Computed values

Crystal & Space group & Case & Functional & Result \\
\hline
hexagonal Ni$_{2}$Ge & P6$_{3}$/mmc & (10$\bar{1}$0) facet, 10.5 Å film & DFT-PBE & mean nearest-neighbour distance 2.382 Å; slab thickness between the outermost nuclei 9.388 Å; closest atom–atom distance 2.256 Å \\
monoclinic MoReS$_{4}$ & Cm & isolated sheet, 2 layers & PBE+D3(BJ) & mean nearest-neighbour distance 2.387 Å; z$_{max}$ − z$_{min}$ of the atomic positions 9.319 Å; mean interlayer distance 6.029 Å \\
ReCoP & Pnma & (010) surface, 3.8 Å film & DFT-PBE & mean nearest-neighbour distance 2.290 Å; slab thickness between the outermost nuclei 2.224 Å; closest atom–atom distance 2.229 Å \\
cubic K$_{2}$SiF$_{6}$ & - & (110) facet, 8.6 Å film & DFT-r2SCAN & mean nearest-neighbour distance 1.931 Å; slab thickness between the outermost nuclei 7.916 Å; closest atom–atom distance 1.672 Å \\
rock-salt CdS & Fm$\bar{3}$m & (110) facet, 13.4 Å film & DFT-PBEsol & mean nearest-neighbour distance 2.631 Å; slab thickness between the outermost nuclei 11.51 Å; closest atom–atom distance 2.575 Å \\
2H-CuInO$_{2}$ & P6$_{3}$/mmc & (11$\bar{2}$0) facet, 5.0 Å film & DFT-PBE & mean nearest-neighbour distance 1.898 Å; slab thickness between the outermost nuclei 3.337 Å; closest atom–atom distance 1.813 Å \\
tetragonal MoGeSi & I4mm & (100) facet, 4.9 Å film & DFT-PBE & mean nearest-neighbour distance 2.504 Å; slab thickness between the outermost nuclei 3.649 Å; closest atom–atom distance 2.365 Å \\
monoclinic ordered Mg$_{0.5}$Zn$_{0.5}$S$_{0.25}$Te$_{0.75}$ & Cm & (010) facet, 10.6 Å film & DFT-PBEsol & mean nearest-neighbour distance 2.488 Å; slab thickness between the outermost nuclei 9.332 Å; closest atom–atom distance 2.301 Å \\
trigonal Ga$_{3}$As$_{2}$Sb & P3m1 & (11$\bar{2}$0) facet, 8.2 Å film & DFT-PBEsol & mean nearest-neighbour distance 2.484 Å; slab thickness between the outermost nuclei 7.190 Å; closest atom–atom distance 2.441 Å \\
trigonal Ru$_{2}$Ir & P$\bar{3}$m1 & (0001) facet, 6.6 Å film & DFT-PBEsol & mean nearest-neighbour distance 2.636 Å; slab thickness between the outermost nuclei 4.272 Å; closest atom–atom distance 2.636 Å \\
cubic Hf$_{2}$RuNi & Fm$\bar{3}$m & (110) facet, 9.1 Å film & DFT-PBE & mean nearest-neighbour distance 2.693 Å; slab thickness between the outermost nuclei 6.900 Å; closest atom–atom distance 2.618 Å \\
WC-type NbN & - & (11$\bar{2}$0) facet, 10.3 Å film & DFT-PBEsol & mean nearest-neighbour distance 2.152 Å; slab thickness between the outermost nuclei 8.613 Å; closest atom–atom distance 2.045 Å \\
monoclinic ordered InSe$_{0.5}$S$_{0.5}$ & C2/m & isolated sheet, 1 layer & PBE+D3(BJ) & mean nearest-neighbour distance 2.592 Å; z$_{max}$ − z$_{min}$ of the atomic positions 3.612 Å; lattice parameter a 3.980 Å; unit-cell edge length b 11.05 Å \\
rhombohedral Sb$_{2}$Te$_{3}$ & R$\bar{3}$m & isolated sheet, 1 layer & PBE+D3(BJ) & mean nearest-neighbour distance 3.023 Å; z$_{max}$ − z$_{min}$ of the atomic positions 7.405 Å; lattice parameter a 4.237 Å \\
Cu & - & (110) facet, 13.9 Å film & DFT-PBEsol & mean nearest-neighbour distance 2.488 Å; slab thickness between the outermost nuclei 12.46 Å; closest atom–atom distance 2.455 Å \\
rock-salt CaTe & Fm-3m & (110) surface, 8.9 Å film & DFT-PBEsol & mean nearest-neighbour distance 3.052 Å; slab thickness between the outermost nuclei 6.927 Å; closest atom–atom distance 3.019 Å \\
monoclinic RuCoNi & P2$_{1}$/m & (100) facet, 8.7 Å film & DFT-PBEsol & mean nearest-neighbour distance 2.439 Å; slab thickness between the outermost nuclei 7.702 Å; closest atom–atom distance 2.417 Å \\
tetragonal Sc$_{3}$Y$_{2}$N$_{5}$ & I4/mmm & (110) facet, 9.4 Å film & DFT-PBE & mean nearest-neighbour distance 2.237 Å; slab thickness between the outermost nuclei 7.247 Å; closest atom–atom distance 2.158 Å \\
Pd & - & (001) facet, 17.7 Å film & DFT-PBE & mean nearest-neighbour distance 2.777 Å; slab thickness between the outermost nuclei 15.70 Å; closest atom–atom distance 2.767 Å \\
trigonal Ta$_{2}$ZnS$_{4}$ & P$\bar{3}$m1 & isolated sheet, 2 layers & PBE+D3(BJ) & mean nearest-neighbour distance 2.473 Å; z$_{max}$ − z$_{min}$ of the atomic positions 21.34 Å; mean interlayer distance 12.04 Å \\
orthorhombic SrSnO3 & Pnma & (001) surface, 5.8 Å film & DFT-PBE & mean nearest-neighbour distance 2.096 Å; slab thickness between the outermost nuclei 4.921 Å; closest atom–atom distance 1.964 Å \\
monoclinic Sc$_{5}$InN$_{6}$ & C2/m & (100) facet, 13.7 Å film & DFT-PBE & mean nearest-neighbour distance 2.230 Å; slab thickness between the outermost nuclei 11.49 Å; closest atom–atom distance 2.203 Å \\
LaAu & - & thin (110)-oriented layer, about 10 Å thick, with Sc for the outermost La & DFT-PBEsol & mean nearest-neighbour distance 2.860 Å; z$_{max}$ − z$_{min}$ of the atomic positions 7.287 Å; distance from a substituted site to the nearest host atom in the film 2.723 Å \\
NbAsP & C2/m & (100) surface, 12.1 Å film & DFT-PBE & mean nearest-neighbour distance 2.573 Å; slab thickness between the outermost nuclei 10.09 Å; closest atom–atom distance 2.450 Å \\
orthorhombic GeTiO$_{4}$ & Cmmm & (100) facet, 9.7 Å film & DFT-PBE & mean nearest-neighbour distance 1.877 Å; slab thickness between the outermost nuclei 8.878 Å; closest atom–atom distance 1.828 Å \\
orthorhombic LaZn$_{2}$ & Imma & (110) facet, 7.9 Å film & DFT-PBEsol & mean nearest-neighbour distance 2.712 Å; slab thickness between the outermost nuclei 6.829 Å; closest atom–atom distance 2.550 Å \\
rhombohedral Sn$_{4}$P$_{3}$ & R$\bar{3}$m & (10$\bar{1}$1) facet, 6.9 Å film & DFT-PBE & mean nearest-neighbour distance 2.669 Å; slab thickness between the outermost nuclei 5.639 Å; closest atom–atom distance 2.603 Å \\
Ga$_{2}$O$_{3}$ & - & thin (100)-oriented layer, about 12 Å thick, with Al for the outermost Ga & DFT-PBE & mean nearest-neighbour distance 1.875 Å; z$_{max}$ − z$_{min}$ of the atomic positions 9.971 Å; distance from a substituted site to the nearest host atom in the film 1.821 Å \\
rhombohedral InGaZnO$_{4}$ & R3m & (11$\bar{2}$0) facet, 6.6 Å film & DFT (LDA) & mean nearest-neighbour distance 1.912 Å; slab thickness between the outermost nuclei 5.134 Å; closest atom–atom distance 1.831 Å \\
GaAl$_{2}$P$_{3}$ & - & thin (010)-oriented layer, about 12 Å thick ({110} on the underlying cubic axes), with As for the outermost P & DFT-PBEsol & mean nearest-neighbour distance 2.359 Å; z$_{max}$ − z$_{min}$ of the atomic positions 10.36 Å; distance from a substituted site to the nearest host atom in the film 2.399 Å \\
orthorhombic GeZrO$_{4}$ & Cmmm & (100) facet, 13.2 Å film & DFT-PBE & mean nearest-neighbour distance 1.928 Å; slab thickness between the outermost nuclei 12.76 Å; closest atom–atom distance 1.811 Å \\
orthorhombic Pb$_{3}$HgSeTe$_{3}$ & Amm2 & (010) facet, 6.1 Å film & DFT-PBEsol & mean nearest-neighbour distance 2.816 Å; slab thickness between the outermost nuclei 5.369 Å; closest atom–atom distance 2.744 Å \\